Simulation summary

crystal	symmetry	case	functional	remark	result
In-Ga-Zn oxide (amorphous, 10:1:1 metal atomic ratio)	-	O atom (bonded to 3 In; 2.44 Å from the defect) at an O vacancy (charge 0; the missing O was bonded to 2 In, 1 Ga and 1 Zn; nearest metals In at 1.4 Å, Ga at 1.7 Å, In at 2.5 Å, Zn at 2.6 Å and In at 3.5 Å)	LAK on r2SCAN geometries	such values missed their lab check; a learned potential made the glass	nuclear quadrupole coupling constant C_Q of ¹⁷O 4.31 MHz
α-cristobalite SiO2(101) with 4.9 single silanols per nm²	-	band of the O-H stretch of weakly hydrogen-bonded OH bonded to Ru and Si (one mode per cell) at the reacting site after the step O-H* + Ru(EtCp)(dmpd) → O-Ru(dmpd)* + EtCpH (dmpd = 2,4-dimethylpentadienyl), 1.6 nm² cell	rev-vdW-DF2	the product may have lower forms	average length of the bonds undergoing the stretching vibration 0.984 Å
monoclinic HfO₂ (1̄11) surface after fluorination (18.3 × 10¹⁴ F atoms/cm²)	-	surface F atom (bonded to Hf, and to Hf of the adsorbate; level with the adsorbate-free surface's top heavy atom; one of 2 alike) beside intact adsorbed HfI4, surface concentration Γ = 0.76 nm⁻²	r2SCAN+rVV10	the surface is metastable, as it has a lower form; at best metastable, as a reacted form is lower; a bond of the surface opens	F–Hf bond length 2.03 Å; surface–adsorbate F–Hf bond length 2.18 Å
van der Waals heterobilayer of ZnBr₂ (CdI₂ structure) on ZrSe₂, antiparallel, in AbC BaC stacking	-	bottom-up stacking notation, uppercase anions, strained into a commensurate 1×1 cell	rev-vdW-DF2	not checked against measurements	Δφ (electrostatic potential in vacuum, above minus below) 59.7 mV; in-plane rigid-layer mode frequency 12.0 cm^-1; rigid-layer breathing mode frequency 29.5 cm^-1
CH₃OH(ads) → CH₂OH(ads) + H(ads) on Ru(0001) with 1.3 nm⁻² of preadsorbed 1,5-cyclooctadiene	-	1.59 nm² cell, cod: 1,5-cyclooctadiene	harmonic transition-state theory on r2SCAN+rVV10//rev-vdW-DF2	the same calculation in rev-vdW-DF2 missed its lab check on clean surfaces' barriers; any barrier to entering the layer is left out	log₁₀ of the reaction probability per gas-surface collision at 300 °C, without blocking by the layer -3.5
B3-type GaN with cation-site occupancies of 12.5% Be and 12.5% Sn	-	fully relaxed Ga₃₆Be₆Sn₆N₄₈ supercell, one special quasi-random structure	r2SCAN	not checked against measurements	energy referenced to the wurtzite polymorph -14.3 meV per formula unit
reaction Rh(acac)(cod)* → Rh(cod)* + acac* on Rh(211) precovered with 7.9 NH per nm²	-	1.78 nm² cell, acac: acetylacetonate, cod: 1,5-cyclooctadiene	harmonic transition-state theory on rev-vdW-DF2	this method missed its lab check on clean surfaces' barriers; may be too fast, as any rise to the separated fragments isn't counted	200 °C forward rate constant, log10(k/s⁻¹) 3.0; 300 °C forward rate constant, log10(k/s⁻¹) 4.7; 400 °C forward rate constant, log10(k/s⁻¹) 6.0
orthorhombic Si₂CN₄ (silicon carbodiimide nitride)	Aea2, #41	Pd_C	DD-RSH-CAM	less sure for a partly filled d or f shell	donor level (+/0) above E_v 2.25 eV; donor level (+/0) below E_c 5.21 eV; acceptor level (0/-) above E_v 3.98 eV; acceptor level (0/-) below E_c 3.48 eV; double acceptor level (-/2-) above E_v 4.42 eV; double acceptor level (-/2-) below E_c 3.04 eV
reaction Mo(PhEt)2* → Mo(cyclo[C(CHCH3)CHCHCHCHCH])(PhEt)* + H* on Mo(321) precovered with 0.6 PhEt per nm²	-	1.67 nm² cell, PhEt: ethylbenzene	harmonic transition-state theory on optB88-vdW//rev-vdW-DF2	the same calculation in rev-vdW-DF2 missed its lab check on clean surfaces' barriers; any barrier to entering the layer is left out; may be too fast, as any rise to the separated fragments isn't counted	log₁₀ of the reaction probability per gas-surface collision at 300 °C, without blocking by the layer 0.0
AlN (aluminum nitride)	-	Ru_Al, charge -2, spin 3/2, about C3v symmetry, nucleus: N with 3 Al at 1.81 to 1.82 Å and 1 Ru at 2.21 Å, 2.21 Å from the atom with the most spin, mean of 3 alike	HSE06	-	isotropic ¹⁴N hfcc 3.52 MHz; axial part b of the ¹⁴N hyperfine interaction (A∥ = a_iso + 2b) 0.50 MHz; ¹⁴N nuclear quadrupole coupling constant 0.67 MHz; quadrupolar asymmetry parameter η_Q 0.41; ∫(ρ↑ − ρ↓) dV over the atom's Voronoi cell 0.088 electrons; net s-electron spin within the atom's projector augmented-wave sphere 0.004 electrons
vacuum-separated ZrO₂ (010) slab containing 6 cation planes and constructed from the nonpolar orthorhombic structure (space group Pbcn)	-	hkl in the 5.0 × 5.6 × 5.2 Å cell setting, 2 H₂O/26 Å² adsorbed on each face	one-shot HSE06 on r2SCAN+rVV10 orbitals and geometries	not checked against measurements; the Pbcn crystal isn't quite a minimum; it may have no barrier to the lower form; sensitive to the arrangement of H; only metastable; the k-mesh can miss a band edge	average bulk-based EA of the two surfaces 0.69 eV
amorphous In-Zn oxide (In:Zn = 1:1)	-	In atom (with a share of the trapped electrons; neighbours O at 2.14, 2.18, 2.25 and 2.38 Å; nearest metal In at 3.00 Å; 1.71 Å from the defect) at an O vacancy with one H 2.2 Å away (charge -1; as H on metal; the missing O was bonded to 2 In and 1 Zn; the metals nearest to the vacant site are Zn at 1.7 Å, In at 1.7 Å, In at 1.9 Å, Zn at 3.1 Å and Zn at 3.5 Å)	HSE06 on r2SCAN geometries	such values missed their lab check, which had only other elements; a learned potential made the glass; it may ionize in a larger cell; metals trap two of the electrons, and in HSE06 such forms are almost never as stable as charge +1	C_Q (e²qQ/h) of ¹¹⁵In -242 MHz; η_Q 0.42